crystal	case	method	remark	result
gaseous PtOBr2	name: dibromooxoplatinum	ωB97M-V//ωB97X-D3(BJ)	-	O 2p share of the extra electron's orbital in the relaxed anion 62 %; Pt 5d share of the extra electron's orbital in the relaxed anion 34 %; root-mean-square radius of the extra electron's orbital in the relaxed anion 1.4 Å
aqueous Si(OSi(OH)3)(OH)2-NHSiH3	before any attack on the bond shown by the dash	ωB97M-V/SMD//B3LYP-D4	-	Si-N Wiberg bond order (bond to the leaving group) 0.79; intrinsic atomic orbital charge on the central Si 1.92 e; intrinsic atomic orbital charge on the leaving N -1.21 e; HOMO energy -9.941 eV; LUMO energy (may be a diffuse state) 0.560 eV
dissociative electron ionisation of an isolated AlH$_{2}$(PH$_{3}$) molecule into AlH(PH$_{3}$)⁺, atomic hydrogen and 2 outgoing electrons	-	r2SCAN-D4//ωB97X-D3(BJ)	not checked against measurements	thermochemical threshold energy at 0 K 9.39 eV
CF2 adsorbed on fluorinated wurtzite ZnO(10-10), with 11.9 F per nm²	coverage 0.75 per nm², intact	RPBE-D3//r2SCAN+rVV10	not checked against measurements; the surface is metastable, as it has a lower form; at best metastable, as a reacted form is lower in r2SCAN+rVV10; a bond of the surface opens	adsorption energy (negative if bound) -1.15 eV
a free-standing (111) film of 5 cation layers cut from monoclinic (P21/c) HfO2	with 4 × (O replaced by NH) on each face per 49 Å² cell	r2SCAN+rVV10	not checked against measurements	effective coordination number in cation layer 1 (counted from the surface, mean of both faces) 5.6; effective coordination number in cation layer 2 (counted from the surface, mean of both faces) 6.8; effective coordination number in cation layer 3 (counted from the surface, mean of both faces) 6.7
formation of GeH$_{4}$ and GeH$_{2}$F(OH) from H$_{2}$O and GeH$_{2}$F(GeH$_{3}$) in aqueous solution	1 mol dm⁻³ in pure water, undissociated forms, no explicit solvent	r2SCAN-D4/SMD//B3LYP-D4	checked against only a few measurements	Gibbs energy of reaction at 25 °C -16.0 kJ/mol
face-centered cubic Rh	hydrogen diffusing interstitially, path: the lowest for long-range travel	DFT-r2SCAN	the same calculation in PBEsol missed its lab check	migration volume (positive if pressure raises the barrier) 1.3 Å³; slope of the migration barrier with tensile biaxial strain in the (111) plane (minimum over orientations) -78 meV/%; slope of the migration barrier with tensile biaxial strain in the (111) plane (maximum over orientations) -18 meV/%; slope of the migration barrier with tensile strain under uniaxial stress along [100] -9 meV/%
V_O defect in amorphous In-Ga-Zn oxide, In/Ga/Zn = 10/1/1	S4 (177-atom structural model)	r2SCAN + transition-state theory	a learned potential made the glass; not checked against measurements; a lower path may be missing	activation energy of the defect's diffusivity (charge +2, 100 to 400 °C) 1.13 eV; log10 of the diffusivity's Arrhenius prefactor in cm²/s (charge +2, 100 to 400 °C) -2.8
atomic H coadsorbed with 7.8 preadsorbed CO per nm² on Ir(111)	in-plane cell area 1.03 nm²	rev-vdW-DF2	-	net Bader charge on the adsorbate -0.08 e; work function change on adsorption 0.00 eV; highest harmonic wavenumber of the adsorbate 2103 cm-1
Ta(N(CH3)2)5(NH3) adsorbed on N-terminated ε-TaN(10-11)	-	RPBE//rev-vdW-DF2	the same calculation in rev-vdW-DF2 missed its lab check; some starts fell apart, so it may be short-lived	formation energy (against Ta(s), CH4(g), NH3(g) and H2(g)) 13.37 eV
amorphous InGaZnO4	O atom (neighbours Ga at 1.85 Å (which has 4 O), Ga at 1.90 Å (3 O), Zn at 2.27 Å (5 O), In at 2.36 Å (5 O); 2.69 Å from the defect) at an O vacancy (charge +1; the missing O was bonded to 2 In and 1 Ga; nearest metals Ga at 1.9 Å, In at 2.1 Å, In at 3.0 Å, Ga at 3.7 Å and Ga at 3.7 Å)	HSE06 on r2SCAN geometries	a learned potential made the glass; it may ionize in a larger cell; this form is never the stable one in HSE06	net s spin on the atom (in its PAW sphere) 0.015 electrons; net p spin on the atom (in its PAW sphere) 0.066 electrons
amorphous In-Ga oxide (In:Ga = 1:2)	O atom (neighbours Ga at 1.96 Å (which has 5 O), In at 2.11 Å (6 O), In at 2.11 Å (6 O); 3.52 Å from the defect) at an O vacancy holding one H (charge -1; as H on metal; the missing O was bonded to 2 In and 1 Ga; nearest metals Ga at 1.5 Å, In at 2.0 Å, In at 2.4 Å, Ga at 3.0 Å and Ga at 3.4 Å)	LAK on r2SCAN geometries	such values missed their lab check; a learned potential made the glass; metals trap two of the electrons, and in HSE06 such forms are almost never as stable as charge +1	quadrupole coupling C_Q of ¹⁷O 4.29 MHz; field-gradient asymmetry η 0.41
the gas-phase dissociation FeOCl → FeCl + O	-	CCSD(T)//ωB97X-D3(BJ)	not checked against measurements; some of this molecule's thresholds have a large triples correction; a ground state's spin is unsure	bond dissociation energy at 0 K 4.80 eV
amorphous mixed oxide of indium, gallium and zinc in the atomic proportions 2:2:1	Zn atom (bonded to 4 O; 3.26 Å from the defect) at interstitial H (charge -1; as a hydroxyl; nearest metals Zn at 2.4 Å, In at 2.7 Å, In at 2.8 Å, Ga at 2.9 Å and In at 3.1 Å)	DFT-r2SCAN	such values missed their lab check; a learned potential made the glass; metals trap two of the electrons, and in HSE06 such forms are almost never as stable as charge +1; the sign means little, as η is near 1	quadrupole coupling C_Q of ⁶⁷Zn 15.8 MHz; field-gradient asymmetry η 0.95
dried amorphous SiO2, with strained, exposed Si and 1.4 free OH per nm²	C atom (bonded to 3 H and Si; one of 3 alike) of intact adsorbed trimethyl(pyrrolidino)silane, coverage 0.69 per nm²	HSE06 ΔSCF on r2SCAN+rVV10 geometries	its lab check passed, but had no case like this; one small patch, and a learned potential made the glass; the surface is metastable, as it has a lower form	core-level C 1s binding energy (from the vacuum level of the adsorbate-free surface, calibrated to one measured line) 290.44 eV
the gas-phase dissociative ionization e⁻ + Nb(OMe)3 → Nb(OMe)2⁺ + OCH3 + 2 e⁻	-	ωB97M-V//ωB97X-D3(BJ)	not checked against measurements	thermochemical threshold energy at 0 K 10.74 eV
loss of one I atom from adsorbed SiHI to the surface, forming SiH* and I*, on Si-terminated MoSi$_{2}$(112) in the tetragonal phase	-	RPBE//rev-vdW-DF2	the surface itself rearranges	activation barrier from the adsorbed reactant 0.17 eV
amorphous HfO2 on amorphous In2O3	Hf atom (bonded to 6 O at 1.96 to 2.47 Å; 3.4 Å from the defect's centre; 1.0 Å into the amorphous HfO2 from the interface) at an O vacancy with added NH (charge +2; 1.3 Å into the amorphous In2O3 from the interface) in a stack	PBEsol ΔSCF on HSE06 geometries	atoms' shifts narrowly missed their lab check; one small model of the interface; includes a wider rearrangement of the stack; the frozen core made Hf's shifts 21% too large in test molecules	core-level Hf 4f binding-energy shift (relative to the mean line inside the amorphous HfO2 without the defect) 0.06 eV; initial-state part of the Hf 4f shift (relative to the mean line inside the amorphous HfO2 without the defect) 0.14 eV; final-state (screening) part of the Hf 4f shift (relative to the mean line inside the amorphous HfO2 without the defect) -0.08 eV
hydroxylated α-Al$_{2}$O$_{3}$(0001) (15.3 bridging OH per nm²) with adsorbed HBr	coverage 0.73 per nm², reacted: split into Br (unbound) and H (on O), 1 Br-H bond opened	ωB97M-V//r2SCAN+rVV10	not checked against measurements; other products may be lower	reactive adsorption energy from the gas (negative if exothermic) -1.08 eV
hydroxylated bixbyite Y$_{2}$O$_{3}$(111) substrate with 3.1 × 10¹⁴ bridging OH groups/cm²	surface Y atom (bonded to 6 O, and to Cl of the adsorbate; 1.6 Å below the adsorbate-free surface's top heavy atom) beside the adsorbed product of the step O-H* + HfCl4 → O-HfCl3* + HCl, θ = 0.52 nm⁻²	PBEsol ΔSCF on r2SCAN+rVV10 geometries	its lab check passed, but had no case like this; its calibration, in a metal, may not carry over; the product may have lower forms; less sure for a transition metal in a compound	core-level Y 3d5/2 binding energy (from the vacuum level of the adsorbate-free surface, calibrated to one measured line) 160.03 eV
gas-phase reaction [ZnH(NEt2)]2 → 2 ZnH(NEt2)	-	r2SCAN-D4//PBE0-D3(BJ)	not checked against measurements	dissociation enthalpy at 298 K 121.7 kJ/mol
H$_{2}$* + Cl* → HCl* + H* on the mixed nitrogen–titanium-terminated (100) surface of TiN	-	RPBE//rev-vdW-DF2	freeing the products takes more than this barrier; a reactant or product has no intact minimum	activation barrier from the separately adsorbed reactants 1.78 eV
electron-impact dissociative attachment of ScH$_{3}$ gas forming ScH$_{2}$ and H⁻	-	ωB97M-V//ωB97X-D3(BJ)	not checked against measurements	thermochemical threshold energy at 0 K 2.22 eV
gaseous RhF2(OH)⁺	doublet, cation of: difluoro(hydroxo)rhodium	ωB97M-V//ωB97X-D3(BJ)	a ground state's spin is unsure	electronic energy of the quartet relative to the doublet 0.12 eV